{"formula": "(2×1) Ge(100) with Cl on every dimer atom, one each", "case": "etch step (*Ge)GeCl3 + H(g) → *Ge• + GeHCl3(g) (H• breaking the last Ge-Ge back bond; once the site has reacted with 2 Cl2), surface unit cell of 1.28 nm²", "xc": "r2SCAN+rVV10", "remark": "includes the strain of a crowded layer", "Ge-H separation at the saddle point (bond formed in the reaction) [Å]": 2.03, "r‡(Ge-Ge), bond cleaved in the reaction [Å]": 2.59, "ω_imag at the TS, lower bound on its absolute value [cm-1]": 253}